With PBEsol, we obtain for a lone Mo adatom on 1.5% biaxially compressed Cu(100) (remark: the same calculation in r2SCAN+rVV10 missed its lab check on metal adatoms) an Ead, free-atom reference (negative for exothermic adsorption) of -3.147 eV. Calculations on an Ir adatom on Ru(0001) with PBEsol (remark: the same calculation in r2SCAN+rVV10 missed its lab check on metal adatoms) yield an Ead, free-atom reference (negative for exothermic adsorption) of -6.874 eV. Calculations on a Pd adatom on W(211) with PBEsol (remark: the same calculation in r2SCAN+rVV10 missed its lab check on metal adatoms) yield an Ead, free-atom reference (negative for exothermic adsorption) of -5.338 eV. Calculations on a single Ru adatom on Ta(110) with Ru in a quarter of its top layer with RPBE (remark: the same calculation in r2SCAN+rVV10 missed its lab check on metal adatoms; the added element's arrangement is assumed) yield an Ead, free-atom reference (negative for exothermic adsorption) of -5.875 eV. With PBEsol, we obtain for a single adatom of Cu on Mo(110) with one quarter of its top-layer sites taken by Pd (remark: the same calculation in r2SCAN+rVV10 missed its lab check on metal adatoms; the added element's arrangement is assumed) an Ead, free-atom reference (negative for exothermic adsorption) of -3.714 eV. Calculations on a single Ru adatom on Co(0001) with Mn in a quarter of its top layer with r2SCAN+rVV10 (remark: this method missed its lab check on metal adatoms; functionals disagree on its spin; the added element's arrangement is assumed) yield an Ead, free-atom reference (negative for exothermic adsorption) of -5.632 eV.